DFT results

transition-state theory on rev-vdW-DF2//r2SCAN+rVV10 predicts that (cyclopentadienyl)tris(dimethylamido)hafnium adsorbed on a full inhibitor layer of 1-octanethiol (bound by OctSH + OH* → C8H17S* + H2O; 4.2 per nm²), less one molecule per cell, on amorphous HfO2 with 6.7×10¹⁴ OH/cm² (lateral cell area 1.19 nm², under 10 Pa of gas) (remark: not checked against measurements; one patch of a glass that a learned potential made; with estimated vibrations) has a log10(equilibrium coverage) of the molecularly adsorbed species at 250 °C, as a fraction of sites and with reactions neglected of -8.7.